Simulation summary

crystal	space group	functional	remark	ΔE_f [eV atom⁻¹]
cubic TiCo4Ir	#216	vdW-DF-C09	doubtful: it includes the strain energy of another functional's geometry	-0.25